Computed values

- N_O near the a-SiO2/a-InGaZnO4 interface, a-InGaZnO4 side, 0.8 Å from interface 1, local coordination 1 Ga + 1 In + 1 Si: r2SCAN meta-GGA (remark: one site in one model; a metastable level in HSE06; the glass itself may hold the carrier; the same calculation in HSE06 missed its lab check) ε(0/-1) − E_VBM, a-InGaZnO4 1.38 eV